First-principles data

Within SCAN, Hf3TiRh2 in P4mm is found to have an average volume per atom of 17.3 Å³/atom. Within PET-OMat-S (machine-learned potential), cubic lanthanum oxyfluoride in F-43m is found to have a min. optical phonon freq. at Γ (imag. as negative) of 219.6 1/cm, an average lattice thermal conductivity at 300 K of 6.497 W/m·K and a mean phonon thermal conductivity κ_ph at 300 K, excluding phonon-isotope scattering of 6.498 W/m·K. Lu2 S1 in P63mc was studied in r²SCAN, where its DOS near E_F (about ±0.2 eV) equals 0.798 states/eV per atom, its direction-averaged Drude plasma frequency equals 2.396 eV, its Drude ħω_p (ab-plane component) equals 2.312 eV, its Drude plasma frequency for light polarized along c equals 2.557 eV, its ⟨ρλ⟩ (orientational average) equals 22.38 10⁻¹⁶ Ω m² and its ρλ figure of merit for basal-plane transport equals 20.45 10⁻¹⁶ Ω m². Within HSE06, Ga2 In1 P2 Sb1 in Imm2 (-1.5% uniaxial strain along [010]) is found to have a computed smallest direct gap of 0.881 eV, an E_strain of 1.909 meV atom⁻¹ and a uniaxial stress (+ tensile, − compressive) of -1.660 GPa. Ag1 Au1 Zn2 Zr2 in P-6m2 (at 5 GPa) was studied in PET-MAD-S 1.6 (machine-learned potential), where its average volume per atom equals 17.1 Å³/atom. Cu3 V1 in Fm-3m was studied in PBEsol, where its Voigt-Reuss-Hill Poisson ratio ν_VRH equals 0.352. Al3 Ti2 Zn1 in Cmmm was studied in r²SCAN, where its average volume per atom equals 15.5 Å³/atom. Within r²SCAN, In1 N1 Ti3 in Pm-3m is found to have an average volume per atom of 14.7 Å³/atom. Mg3 Pb4 S7 in R-3m was studied in r²SCAN, where its min. optical phonon freq. at Γ (imag. as negative) equals 30.64 1/cm. wurtzite-derived Mg2PN3 was studied in r²SCAN, where its G_VRH equals 96.38 GPa, its modulus of elasticity (Hill average) equals 242.1 GPa, its Voigt-Reuss-Hill Poisson ratio ν_VRH equals 0.256, its polycrystalline P-wave velocity equals 9.676 km s⁻¹, its polycrystalline transverse sound velocity equals 5.540 km s⁻¹ and its Debye temperature from elastic constants equals 831.1 K. Ta5 W4 in P-3m1 was studied in PET-MAD-S 1.6 (machine-learned potential), where its bulk modulus equals 179 GPa. Within PBEsol, Cl2 F4 Sr1 Zn2 in Cm is found to have a formation energy of -2.39 eV per atom.